- amorphous Ta4N5 with one Ta atom replaced by Na, mean value over the sites sampled: DFT-r2SCAN (remark: not checked against measurements; a learned potential made the glass) substitution energy relative to bulk Na and bulk Ta 0.96 eV
- SiH3(NiPr2) adsorbed on the Mo(110)(2×1)-O surface with O in threefold hollows at 1/2 ML, molecular adsorbate, areal density 0.89 nm⁻²: rev-vdW-DF2 (remark: at best metastable, as a reacted form is lower in r2SCAN+rVV10) shortest H_ads–Mo_surf bond distance 1.94 Å
- Zn/Mo co-doped tetragonal ZrO2 (P42/nmc) with 3.12% Zn and 3.12% Mo on the cation sites, cell and ions relaxed to zero stress, single Zr30ZnMoO64 SQS cell: DFT-HSE06 (remark: not checked against measurements) shortest cell edge in the pseudocubic setting 5.075 Å, second-longest pseudocubic lattice parameter 5.076 Å, longest pseudocubic lattice parameter 5.210 Å
- the Σ3 (112)[1-10] symmetric tilt grain boundary in fcc Au: DFT-r2SCAN (remark: not checked against measurements) W_sep 1.80 J/m^2
- single gas-phase pair of neutral Na and Cu atoms, lowest electronic state found, unrestricted calculation: scalar-relativistic r2SCAN (remark: spin-contaminated, so the true ground state's may differ) net unpaired electron count at an internuclear distance of 0.9 Å 0.00, net unpaired electron count at an internuclear distance of 1 Å 0.00, net unpaired electron count at an internuclear distance of 1.1 Å 0.00
- reactant complex of the gas-phase protolysis WH2Cp2 + HI → WH2CpI + CpH, 2S+1 = 1: ωB97X-D3(BJ) H–C distance (bond formed in the reaction) 2.71 Å, Mayer bond order for the hydrogen–carbon bond established in the course of the reaction 0.00
- oxygen interstitial near the heterointerface of an amorphous HfO2 film on amorphous InGaZn4O7, 0.5 Å into the amorphous InGaZn4O7 from interface 1, bonded to 1 Ga + 1 Hf + 1 O at charge 0, bonded to 1 Ga + 1 Hf + 2 Zn at charge -2: TASK (remark: one site in one model; the same calculation in HSE06 missed its lab check) effective correlation energy U_eff at charge state -1 -0.07 eV
- rearranged form of amorphous SiO2 with OH, after replacing 0.7 OH per nm² by F, reaction OH(surface) + HF(g) → F(surface) + H2O(g), 1.45 nm² cell: rev-vdW-DF2//r2SCAN+rVV10 (remark: not checked against measurements; one patch of a glass that a learned potential made) integral reaction energy at this coverage, averaged from zero coverage -0.34 eV
- gas-phase dissociative ionization e⁻ + FeCpCl(CO)2 → FeCl(CO)2 + Cp⁺ + 2 e⁻: B2GP-PLYP-D3(BJ)//ωB97X-D3(BJ) (remark: not checked against measurements; a ground state's spin is unsure; spin-contaminated) thermochemical threshold at 0 K 11.51 eV
- gas-phase dissociation AlH(OiPr) → AlH + OiPr: r2SCAN-D4//ωB97X-D3(BJ) (remark: not checked against measurements) bond strength (BDE, 0 K) 3.64 eV
- the aqueous cleavage of the Si-O bond of SiF2-O in the ring SiF2O(SiH2O)3 (a cluster model of SiO2) by acid hydrolysis with H3O⁺, 3 further explicit waters, etchant at 1 mol/L, associative path: B3LYP-D4/C-PCM (remark: this method missed its lab check; probably too high, as the hydronium must stay beside the bond) increase in Gibbs energy at 25 °C across the pair of points setting the barrier in ωB97M-V 81.1 kJ mol⁻¹
- bare Ru(0001), (benzene)(1,3-cyclohexadiene)ruthenium adsorbed on a full inhibitor layer of butanethiol (bound by BuSH → C4H9S* + ½ H2; 5.7 per nm²), less one molecule per cell,, 1.57 nm² cell: rev-vdW-DF2//r2SCAN+rVV10 (remark: not checked against measurements) E_ads of the molecule (negative = bound) -0.55 eV
- polar orthorhombic (Pca21) Hf0.5Zr0.5O2 with Zn on 6.25% of the cation sites and compensating vacancies on 3.12% of the O sites, stress-free, one quasi-random Hf15Zr15Zn2O62 cell, single domain, axis 1 the long one and 3 along the polarization as counted from fluorite: r2SCAN+rVV10 (remark: not checked against measurements) piezoelectric stress constant e33 -0.93 C/m2, piezoelectric stress constant e31 -0.89 C/m2, piezoelectric stress constant e32 -1.28 C/m2, piezoelectric stress constant e15 0.00 C/m2, piezoelectric stress constant e24 0.73 C/m2
- Al2 Ca1 Ga2 [I4/mmm], relaxed using the r2SCAN functional: PBEsol + Boltzmann transport with a constant mean free path (remark: not checked against measurements) transverse Lorentz-force magnetoresistance Δρ/ρ (mean over three axes, B × MFP = 100 T nm) 4.3 %, transverse Lorentz-force magnetoresistance Δρ/ρ (mean over three axes, B × MFP = 1000 T nm) 74 %, relative resistivity change from orbital motion in a longitudinal magnetic field, averaged over three axes at Bℓ = 100 T nm 2.3 %, relative resistivity change from orbital motion in a longitudinal magnetic field, averaged over three axes at Bℓ = 1000 T nm 26 %
- reaction [Ce(H2O)8]³⁺ + C5H7O2⁻ ⇌ [Ce(C5H7O2)(H2O)7]²⁺ + H2O in aqueous solution, ligand, in any protonation state: acetylacetonate: r2SCAN-D4/SMD//B3LYP-D4 with no outer waters (remark: the same calculation in ωB97M-V/SMD missed its lab check; the method's mean absolute error on like measurements is 8.8 log units; Ce's f orbital was held fixed, which can move it by several kJ/mol) log K for binding at 25 °C 14.9
- initially bare Cu(110), after adsorbing 5.6 N per nm², removal of one surface atom as Cu(g), 0.72 nm² cell: rev-vdW-DF2//r2SCAN+rVV10 (remark: not checked against measurements; a rebuilt layer, which a real surface needn't reach; an upper bound) removal energy of the most easily removed site found, with surface species providing any ligands 4.20 eV
- one Pd atom on free-standing monolayer 1T-TiS2 with two S vacancies, one in each face and as close as they can be, at its deepest site: r2SCAN+rVV10 (remark: the spin state depends on the k-mesh) m_Hirshfeld(Pd) 0.00 μ_B, total spin magnetic moment 1.76 μ_B
- low-density amorphous InGaZnO4 (5.24 g/cm³) with one O atom replaced by N, oxygen position formerly bound to one gallium (1.82 Å) and two indium atoms (2.15, 2.19 Å): DD-PBE0 (remark: a learned potential made the glass; not checked against measurements, and a related check on crystals missed; a single hole may be bound too weakly; one site in one model) effective U parameter (correlation energy) 1.14 eV
- SiI2 adsorbed on the Co/Si-terminated CoSi(100) surface: detailed balance with unit sticking on RPBE//rev-vdW-DF2 (remark: the same calculation in rev-vdW-DF2 missed its lab check on binding energies; some starts fell apart, so it may be short-lived) lg(k_des/s⁻¹) at T = 200 °C -7.3, lg(k_des/s⁻¹) at T = 300 °C -3.0, lg(k_des/s⁻¹) at T = 400 °C -0.1
- Zn/Hf co-substituted wurtzite GaN with cation-site fractions of 8.33% Zn and 8.33% Hf, film orientation (0001), -2% biaxial strain, single quasi-random Ga40Zn4Hf4N48 supercell, mono-domain: DFT (LDA) (remark: not checked against measurements) piezoelectric stress constant e33 0.82 C/m2, piezoelectric stress constant e31 -0.68 C/m2, piezoelectric stress constant e15 -0.41 C/m2, e31,f -0.94 C/m2
- SiI4* on Si-terminated t-MoSi2(112): rev-vdW-DF2 (remark: this method missed its lab check on binding energies; an adsorbate has partly split; some starts fell apart, so it may be short-lived) harmonic free energy of adsorption at 10 Pa and 200 °C -0.83 eV, harmonic free energy of adsorption at 10 Pa and 300 °C -0.58 eV, harmonic free energy of adsorption at 10 Pa and 400 °C -0.34 eV
- rutile cell of 8 TiO2 formula units in which 2 Al and 2 Sb occupy Ti sites, lowest arrangement found, stress-free, space group Cmmm, the ideal rutile cell's axes a ≤ b: DFT-PBEsol (remark: not checked against measurements) a-axis length 4.585 Å, lattice constant b 4.585 Å, c-axis length 2.959 Å, V/Z 31.10 Å3, maximum deviation of the cell angles from 90° 0.1 °
- bilayer of α-In2Se3-type Ga2S3 (fourfold side down) on α-In2Se3-type Ga2S3 (fourfold side up) in AcBbA BaAcB stacking, site letters run upward through the stack, cations lowercase and anions uppercase: rev-vdW-DF2 (remark: not checked against measurements) in-plane rigid-layer mode frequency 14.4 cm⁻¹, rigid-layer breathing mode frequency 28.7 cm⁻¹
- model Ru native oxide: disordered RuO2 overlayer on Ru(0001), 3.8 OH per nm², reaction TiCl4 → TiCl3* + Cl*, 1.57 nm² periodic slab model: rev-vdW-DF2//r2SCAN+rVV10 (remark: r2SCAN+rVV10 missed its lab check on barriers; a lower path may exist; a structure isn't fully relaxed; its electronic state is in doubt; one patch of a glass that a learned potential made; the reference surface relaxed to a lower form) transition-state energy relative to the adsorbed state 0.90 eV, ΔE_TS (vs. separated reactants) -1.11 eV